First-principles data

Task: estimate the PET-OMat-S (machine-learned potential) result for TaWMo₃ [Cm] (remark: without LO-TO splitting).
Answer: ω_max(Γ) 239 cm-1

Task: estimate the PET-OMat-S (machine-learned potential) result for CuZnS₂ [P3m1] (remark: without LO-TO splitting).
Answer: ω_max(Γ) 308 cm-1

Q: What does PBEsol give for Fe2PtNi3 [P4/mmm] (remark: without LO-TO splitting)?
A: The ω_max(Γ) is 287 cm-1.

Task: estimate the PET-OMAD-S+D3(BJ) (machine-learned potential) result for PbSnI₆ [R3] (remark: without LO-TO splitting).
Answer: ω_max(Γ) 156 cm-1

Q: What does PBEsol give for ordered In₀.₄Al₀.₆P₀.₄As₀.₆ [R3m] (remark: without LO-TO splitting)?
A: The ω_max(Γ) is 439 cm-1.

Q: What does LDA give for ordered In₀.₅Ga₀.₅S [P6₃mc] (remark: without LO-TO splitting)?
A: The ω_max(Γ) is 333 cm-1.

Q: What does PET-OMat-S (machine-learned potential) give for TiHfCN [P4/mmm] (remark: without LO-TO splitting)?
A: The ω_max(Γ) is 610 cm-1.

Q: What does PBEsol give for MoAg [P2₁/m] (remark: without LO-TO splitting)?
A: The ω_max(Γ) is 228 cm-1.

Task: estimate the SevenNet-l3i5+D3(BJ) (machine-learned potential) result for BiSbSeTe2 [R3m] (remark: without LO-TO splitting).
Answer: ω_max(Γ) 167 cm-1

Task: estimate the MACE-MPA-0+D3(BJ) (machine-learned potential) result for ordered In₀.₅Ga₀.₅S₀.₅Se₀.₅ [P6₃mc] (remark: without LO-TO splitting).
Answer: ω_max(Γ) 286 cm-1

Q: What does MACE-MPA-0 (machine-learned potential) give for FeTeS [P2₁/c] (remark: without LO-TO splitting)?
A: The ω_max(Γ) is 346 cm-1.

Q: What does EAM (force field) give for PtNi₄ [C2/m] (remark: without LO-TO splitting)?
A: The ω_max(Γ) is 297 cm-1.

Task: estimate the PET-OMat-S (machine-learned potential) result for HfZr₂Ni₃Al₃ [Amm2] (remark: without LO-TO splitting).
Answer: ω_max(Γ) 328 cm-1

Q: What does MACE-MPA-0+D3(BJ) (machine-learned potential) give for La₂CdSnO₆ [P2₁/c] (remark: without LO-TO splitting)?
A: The ω_max(Γ) is 606 cm-1.

Task: estimate the EAM (force field) result for Fe₂Ni₃ [Immm] (remark: without LO-TO splitting).
Answer: ω_max(Γ) 289 cm-1

Task: estimate the PBE result for Sc₂Ta₂GaAs [F222] (remark: without LO-TO splitting).
Answer: ω_max(Γ) 289 cm-1